Calculated properties

Calculations on Ca3Mg2Hg3 (P6_3/mcm) with r²SCAN yield a formation energy from the elements of -0.5 eV/atom.

Calculations on SrSb2Te4 (R-3m) with r2SCAN+rVV10 yield a formation energy from the elements of -0.6 eV/atom.